DFT results

Crystal, Symmetry, System, Functional, ΔEf [eV]
Co1 Pt1 W1, "Imm2, no. 44", "neutral W_Co, 27-atom supercell, elemental reference states", PET-OMat-S (machine-learned potential), 1.32
InAl3B2P6, P1, "neutral B vacancy (site 2 of 2), 24-atom cell, from the pure elements", r2SCAN, 1.10